Calculated properties

With r2SCAN+rVV10, we obtain for ThRuP (P63/mmc) a magnetization M of 0.00 μB per atom.